Computed values

Within r2SCAN, an O atom (bonded to 3 In and 1 Zn; 3.28 Å from the defect) at an O vacancy holding one H (charge +1; as H on metal; the missing O was bonded to 1 Ga and 3 Zn; nearest metals Zn at 1.8 Å, Zn at 1.9 Å, Zn at 2.6 Å, Ga at 3.0 Å and In at 3.4 Å) in non-crystalline InGaZnO4 (remark: not checked against measurements; a learned potential made the glass; without the cell's charged background, about 0.2 eV higher per unit of positive charge; with the core hole its sign may differ) is found to have an initial-state O 1s core-level binding energy shift relative to the O average in the defect-free film of 0.05 eV and an O 1s binding energy shift in the initial-state approximation, relative to the same atom without the defect of 0.02 eV.